formula & case & functional & remark & instantaneous penetration depth of the projectile at 45.9 fs [angstrom] & instantaneous penetration depth of the projectile at 58.8 fs [angstrom] & instantaneous penetration depth of the projectile at 124.1 fs [angstrom] & instantaneous penetration depth of the projectile at 268.8 fs [angstrom] & instantaneous penetration depth of the projectile at 367.8 fs [angstrom] & instantaneous penetration depth of the projectile at 535.8 fs [angstrom] \\
\hline
Si(100)-2×1 fully covered by Br-Si-Si-Br dimers & one impact of a neutral 25 eV Br atom, normal incidence aimed 0.93 Å from Br and 0.70 Å from Si, the first 2.1 Å above the top and the second at the top, slab at 0 K, host's highest atom as depth zero with negative values above it & r2SCAN molecular dynamics & one trajectory, not a mean & -2.97 & -2.57 & -0.81 & -2.08 & -3.91 & -6.18 \\